We ran MACE-MPA-0 (machine-learned potential) on LiNbO3-type NiTiO₃ (remark: not the ground state) and found that its B0 is 172 GPa.
We ran r²SCAN on Al₂CuCoAg₂Ti₂ [P-4m2] (remark: doubtful) and found that its B0 is 137 GPa.
When TiCrV₂ [P4/mmm] is calculated with r²SCAN, the B0 is 182 GPa.
When ZrCa₂O₂Se₂ [I4/mmm] is calculated with HSE06, the B0 is 81 GPa.
When Co₂Nb₃TaSi₄ [C2] is calculated with r²SCAN, the B0 is 227 GPa.
When MoV₄Ge₃ [I4/mcm] is calculated with r²SCAN, the B0 is 196 GPa.
We ran MACE-MPA-0 (machine-learned potential) on Ir3SiO8 [Immm] and found that its B0 is 256 GPa.
We ran PBEsol on MnV₄ [I4/m] and found that its B0 is 220 GPa.